{"formula": "B-Ta2O5", "sg": "C2/c", "case": "B on O's site, site 8f at 0.11 0.45 0.97", "xc": "r²SCAN with HSE06 band edges", "remark": "further charges may be stable", "transition level above valence band (+3/0) [eV]": 3.98, "transition level below conduction band (+3/0) [eV]": 0.71, "transition level above valence band (0/-2) [eV]": 4.16, "transition level below conduction band (0/-2) [eV]": 0.54}